crystal  case  functional  lowest Wiberg bond order from Cd to water  highest Wiberg bond order from Cd to water
Cd(H2O)7²⁺ (aq)  capped trigonal prismatic, singlet  ωB97M-V/SMD//B3LYP-D4 with no outer waters  0.08  0.10